Computed values

Within GGA-PBE, Cd$_3$PSb [Cmme] is found to have a cell length a of 8.225 Å, a lattice parameter b of 9.884 Å, a c of 6.786 Å, a density ρ of 5.900 g/cm³ and an average nearest-neighbor distance of 2.742 Å.
NiAs-type SnCu was studied in GGA-PBEsol, where its cell length a equals 4.119 Å, its c equals 4.987 Å, its density ρ equals 8.259 g/cm³, its average nearest-neighbor distance equals 2.589 Å, its d$_{min}$(Sn–first shell) equals 2.685 Å and its longest Sn bond length in the first coordination shell equals 2.685 Å. As measured, it has a = 4.198, c = 5.096 Å (NiAs type).
AgLaNCl [R3m] (+1% (0001) biaxial strain) was studied in GGA-PBEsol, where its cell length a equals 3.867 Å, its c equals 18.47 Å, its density ρ equals 6.169 g/cm³, its average nearest-neighbor distance equals 2.593 Å, its d$_{min}$(Cl–first shell) equals 3.010 Å and its longest Cl bond length in the first coordination shell equals 3.023 Å.
NiCu4 [C2/m] (+1.5% biaxial strain in the (001) plane) was studied in GGA-PBE, where its cell length a equals 8.576 Å, its lattice parameter b equals 2.589 Å, its c equals 6.240 Å, its density ρ equals 8.773 g/cm³, its average nearest-neighbor distance equals 2.519 Å and its d$_{min}$(Ni–first shell) equals 2.513 Å.
beta-LiAl [Fd-3m] (at 8 GPa) was studied in r²SCAN, where its cell length a equals 6.073 Å, its density ρ equals 2.012 g/cm³, its average nearest-neighbor distance equals 2.630 Å, its d$_{min}$(Al–first shell) equals 2.630 Å, its longest Al bond length in the first coordination shell equals 2.630 Å and its (V − V$_0$)/V$_0$ equals -11.64 %. In experiments on LiAl (δ, cubic, Fd-3m) at ambient pressure, the density is 1.725 g/cm³. In experiments on LiAl (δ, cubic, Fd-3m) at ambient pressure, a = 6.37 Å.
Within PBE+U, Cs$_3$CrF$_7$ [P4/mbm] is found to have a cell length a of 8.647 Å and a c of 6.266 Å. Experiment gives it a = 8.39, c = 6.247 Å (K3SiF7 type).
scandium niobate [P$\bar{4}$m2] was studied in GGA-PBEsol, where its cell length a equals 3.478 Å, its c equals 5.150 Å, its density ρ equals 5.381 g/cm³ and its average nearest-neighbor distance equals 2.003 Å.
Nb$_3$Mo$_3$Al$_2$ [R32] (-1% (0001) biaxial strain) was studied in GGA-PBEsol, where its cell length a equals 7.051 Å, its c equals 8.771 Å, its density ρ equals 8.187 g/cm³, its average nearest-neighbor distance equals 2.574 Å, its d$_{min}$(Mo–first shell) equals 2.506 Å and its longest Mo bond length in the first coordination shell equals 3.099 Å.